1. PdRhZr4 (space group P4/mcc): r²SCAN free-carrier plasma energy without interband screening 2.71 eV, minimum unscreened ħω_p over polarizations 2.59 eV, lowest plasmon frequency 13.27 eV, localised surface plasmon Q factor (−ε1/ε2) for 633 nm light 0.23, total solar absorptance of an opaque surface 36 %, visible light transmittance of a 10 nm film 21 %
2. ZnMn2CrN (space group P4/mmm): r²SCAN free-carrier plasma energy without interband screening 1.99 eV, minimum unscreened ħω_p over polarizations 1.78 eV, lowest plasmon frequency 14.43 eV, total solar absorptance of an opaque surface 48 %, visible light transmittance of a 10 nm film 27 %, spectral width of the hyperbolic regime 0.00 eV